First-principles data

* RbSbB2O6 (Pmn21): r2SCAN shifted to the HSE06 gap zero-frequency electronic refractive index 1.64, ε_inf 2.69, real part of the complex refractive index at 589 nm 1.66, birefringence in the long-wavelength limit 0.041, optical birefringence at 589 nm 0.044, V-number 57
* MnSO3 (manganese(II) sulfite) (#148): r2SCAN+U shifted to the HSE06 gap zero-frequency electronic refractive index 1.78, ε_inf 3.18, real part of the complex refractive index at 589 nm 1.81, birefringence in the long-wavelength limit 0.005, optical birefringence at 589 nm 0.005, V-number 43